Computed values

[optB88-vdW] CdZnGe2Bi4 (space group I-4): volume = 35.3 Å^3/atom
[AM05] Sc4Al2CN (space group P-3m1), lattice fixed to that of Sc4Ga2CN: DOS within ~0.2 eV of EF = 0.615 states/eV per atom
[hybrid DFT (HSE06)] YO2 (space group C2/m): calculated energy band gap = 5.77 eV
[HSE06+D3] Li2TeI4Br2 (space group C2): D_calc = 4.379 g cm⁻³, average nearest-neighbor distance = 2.794 angstrom, a = 7.132 angstrom, b lattice parameter = 12.30 angstrom, unit-cell parameter c = 6.994 angstrom, β (conventional cell) = 91.07 deg
[DFT-PBEsol] ScAlPAs (space group R3m): formation energy from the elements = -0.66 eV per atom
[r2SCAN+D4] In2P2S2Te3Se3 (space group P1) (remark: doubtful: it includes the strain energy of another functional's geometry): excess enthalpy over a mechanical mixture of P1 InPSSe3 and P1 InPSTe3 = 10.10 meV atom⁻¹
[DFT (r2SCAN)] SrY2F8 (space group C2/m), under uniaxial strain of -0.5% in the [001] direction: lowest zone-center optical phonon frequency (negative if imaginary) = 22.49 1/cm, relative permittivity εr (electronic contribution, averaged over directions) = 2.413, static refractive index n(0) averaged over directions = 1.554
[r2SCAN+D3(BJ)] HfPtS4 (space group P-3m1), +2% biaxial strain in the (0001) plane, other dimensions held (remark: without LO-TO splitting): highest optical phonon frequency at Γ = 331 1/cm